At the optB88-vdW level, C2N2Se4 in P21/c shows a computed band-gap energy of 1.72 eV.

At the PBEsol+D3(BJ) level, C18Br6 in Fdd2 shows a computed band-gap energy of 1.56 eV.

According to HSE, Ti2Se3 in R-3m (uniaxial strain ∥ [11-20]: -1%) has a computed band-gap energy of 0.00 eV.

At the HSE level, MnBSbO in Pmc21 shows a computed band-gap energy of 0.00 eV.

According to HSEsol, La4RuAu3 in Pmm2 has a computed band-gap energy of 0.00 eV.

According to GW (G₀W₀@r2SCAN), Li7TaO6 in R3 (biaxial ε∥ = +0.5%, (10-10) plane) has a computed band-gap energy of 6.99 eV.

At the M05-2X level, tetragonal CHN in I4mm (under 1 GPa pressure) shows a computed band-gap energy of 11.26 eV.

According to HISS, Pt5Ni in P4/mmm (spin-paired calculation) has a computed band-gap energy of 0.00 eV.

At the HSE level, YC (yttrium monocarbide) in Fm-3m shows a computed band-gap energy of 0.00 eV.

At the HSE level, MgSn5S6 in C2/m shows a computed band-gap energy of 0.69 eV.

According to PBEsol+DMFT, Fe2Ir5Si in Pbam (remark: not the ground state) has a computed band-gap energy of 0.00 eV.

According to HSE, MnPd8 in I4/mmm (ferromagnetic (101) sheets with alternating magnetization) has a computed band-gap energy of 0.00 eV.

At the r2SCAN+D3(BJ) level, 1T-NbSe2 in P-3m1 (+1.2% uniaxial strain along [11-20]) shows a computed band-gap energy of 0.00 eV. As measured, unstrained NbSe2 (trigonal prismatic polymorph) has a band gap of 0 eV (a metal, no gap).

According to r2SCAN+rVV10, BaAl4O7 in C2/c has a computed band-gap energy of 4.24 eV.

At the GGA-PBEsol level, YPt2Ge2 in P4/nmm (under 6 GPa pressure) shows a computed band-gap energy of 0.00 eV.

According to HISS, CeFeSi2 in Cmcm has a computed band-gap energy of 0.00 eV.